With DFT-r2SCAN, we obtain for Zr₅Si₃N (P6₃/mcm) an electron phonon coupling lambda of 0.45, a three lowest branches share of lambda of 40 %, a superconducting temperature of 0.53 K, a superconducting temperature anisotropic of 0.58 K, a superconducting temperature by McMillan's formula of 0.67 K and a superconducting temperature by Allen and Dynes formula of 0.68 K.
Calculations on Nb₃MgS₆ (P6₃22) with DFT-r2SCAN yield an electron phonon coupling lambda of 0.44, a three lowest branches share of lambda of 2 %, a superconducting temperature of 0.86 K, a superconducting temperature anisotropic of 1.0 K, a superconducting temperature by McMillan's formula of 0.97 K and a superconducting temperature by Allen and Dynes formula of 0.99 K.
With DFT-r2SCAN, we obtain for HfB₁₂ (Fm3̄m) an electron phonon coupling lambda of 0.99, a three lowest branches share of lambda of 73 %, a superconducting temperature of 6.3 K, a superconducting temperature anisotropic of 6.3 K, a superconducting temperature by McMillan's formula of 7.6 K and a superconducting temperature by Allen and Dynes formula of 8.1 K.
Calculations on Ir₃MoTi₄ (I4/mmm) with DFT-r2SCAN yield an electron phonon coupling lambda of 0.47, a three lowest branches share of lambda of 39 %, a superconducting temperature of 0.71 K, a superconducting temperature anisotropic of 0.93 K, a superconducting temperature by McMillan's formula of 0.85 K and a superconducting temperature by Allen and Dynes formula of 0.87 K.